Simulation summary

Q: What does PBE+D3(BJ) give for tetragonal F2Na4SrTe2 in P4/mmm?
A: The hole conductivity effective mass (directional harmonic mean) is 0.987 m0.

Task: estimate the DFT (LDA) result for tetragonal AsGa4P2Sb in P-42m.
Answer: Debye temperature derived from elastic moduli 356.7 K